Computed values

RbCr5Te4Se4 (C2/m, monoclinic) by r²SCAN fit to orders, mean field => Curie temperature TC in the mean-field approximation (energy-mapping method) 343 K